DFT results

crystal; symmetry; functional; bulk modulus [GPa]
Heusler Ru2MnSi; Fm-3m; DFT (r2SCAN); 258